Calculated properties

binary-encounter-Bethe (BEB) theory on G0W0 levels//ωB97X-D3(BJ) predicts that gaseous Ru(CO)4(PH3) (name: tetracarbonyl(phosphine)ruthenium) (remark: not checked against measurements) has a total electron ionization cross section at 8 eV of 0.0314 Å², a total electron ionization cross section at 10 eV of 0.751 Å², a total electron ionization cross section at 12 eV of 1.77 Å², a total electron ionization cross section at 15 eV of 3.43 Å², a total electron ionization cross section at 20 eV of 7.89 Å² and a total electron ionization cross section at 30 eV of 15.0 Å². binary-encounter-Bethe (BEB) theory on G0W0 levels//ωB97X-D3(BJ) gives gaseous GaH(NMe2)2 (name: bis(dimethylamido)hydridogallium) (remark: not checked against measurements) a total electron ionization cross section at 8 eV of 0.00589 Å², a total electron ionization cross section at 10 eV of 0.561 Å², a total electron ionization cross section at 12 eV of 1.35 Å², a total electron ionization cross section at 15 eV of 3.24 Å², a total electron ionization cross section at 20 eV of 7.76 Å² and a total electron ionization cross section at 30 eV of 14.3 Å². binary-encounter-Bethe (BEB) theory on G0W0 levels//ωB97X-D3(BJ) predicts that gaseous HfCl(OH) (name: chloro(hydroxo)hafnium) (remark: not checked against measurements; the spin-orbit correction may lower a closed shell slightly too much) has a total electron ionization cross section at 8 eV of 0.255 Å², a total electron ionization cross section at 10 eV of 1.04 Å², a total electron ionization cross section at 12 eV of 1.72 Å², a total electron ionization cross section at 15 eV of 3.47 Å², a total electron ionization cross section at 20 eV of 5.95 Å² and a total electron ionization cross section at 30 eV of 8.82 Å². binary-encounter-Bethe (BEB) theory on G0W0 levels//ωB97X-D3(BJ) predicts that gaseous GaMeI (name: iodo(methyl)gallium) (remark: not checked against measurements) has a total electron ionization cross section at 8 eV of 0.0248 Å², a total electron ionization cross section at 10 eV of 0.427 Å², a total electron ionization cross section at 12 eV of 1.75 Å², a total electron ionization cross section at 15 eV of 3.72 Å², a total electron ionization cross section at 20 eV of 6.70 Å² and a total electron ionization cross section at 30 eV of 10.2 Å². binary-encounter-Bethe (BEB) theory on G0W0 levels//ωB97X-D3(BJ) predicts that gaseous Ir(PF3)4 (name: tetrakis(trifluorophosphine)iridium) (remark: not checked against measurements) has a total electron ionization cross section at 8 eV of 0.00957 Å², a total electron ionization cross section at 10 eV of 0.273 Å², a total electron ionization cross section at 12 eV of 1.07 Å², a total electron ionization cross section at 15 eV of 2.48 Å², a total electron ionization cross section at 20 eV of 6.25 Å² and a total electron ionization cross section at 30 eV of 15.1 Å². binary-encounter-Bethe (BEB) theory on G0W0 levels//ωB97X-D3(BJ) predicts that gaseous Ru(NMe2) (name: (dimethylamido)ruthenium) (remark: not checked against measurements) has a total electron ionization cross section at 8 eV of 0.548 Å², a total electron ionization cross section at 10 eV of 1.95 Å², a total electron ionization cross section at 12 eV of 3.41 Å², a total electron ionization cross section at 15 eV of 5.65 Å², a total electron ionization cross section at 20 eV of 9.36 Å² and a total electron ionization cross section at 30 eV of 14.0 Å². binary-encounter-Bethe (BEB) theory on G0W0 levels//ωB97X-D3(BJ) gives gaseous Sb(SiMe3)3 (name: tris(trimethylsilyl)antimony) (remark: not checked against measurements) a total electron ionization cross section at 8 eV of 0.122 Å², a total electron ionization cross section at 10 eV of 1.53 Å², a total electron ionization cross section at 12 eV of 3.95 Å², a total electron ionization cross section at 15 eV of 9.30 Å², a total electron ionization cross section at 20 eV of 20.7 Å² and a total electron ionization cross section at 30 eV of 35.5 Å².